DFT results

Calculations on the gas-phase reaction AlMe2Cl(py) → AlMe2Cl + pyridine (py: pyridine) with a collision-limit estimate on ωB97M-V//PBE0-D3(BJ) (remark: not checked against measurements) yield a log10 of an upper bound on the high-pressure rate constant in s⁻¹ (200 °C) of 5.0, a log10 of an upper bound on the high-pressure rate constant in s⁻¹ (300 °C) of 7.3 and a log10 of an upper bound on the high-pressure rate constant in s⁻¹ (400 °C) of 9.0.
Calculations on the band of the skeletal bend at B bonded to two F and Ru (the higher in wavenumber of 2 such; one mode per cell) at the reacting site before the step F* + BF2* → BF3 (earlier: BF3 dissociates at its bond to F) on bare Ru(0001) (1.0 nm² cell) with r²SCAN+rVV10 yield a share of the named motion in the band of 62 %.
With r²SCAN+rVV10, we obtain for the band of the bend of SiH bonded to three Si (mixed with the rock of BH2 bonded to Ge and Si; the lower in wavenumber of 2 such; one mode per cell) at the reacting site after the step BH3(g) + H* → BH2* + H2(g) (at a surface Ge atom next to Si) on hydrogen-terminated Si(001) 2×1 surface (2.4 nm² cell) (remark: not checked against measurements; this method's intensities are noisy on Si and Ge, and weak ones by twofold or more; the product may have lower forms) an infrared intensity (per cell, field normal to the surface) of 0.1 km/mol.
Calculations on gaseous FeCl(CO) (name: carbonylchloroiron) with ωB97M-V without VV10//ωB97X-D3(BJ) (remark: not checked against measurements) yield a mean static electronic polarizability of 9.75 Å³.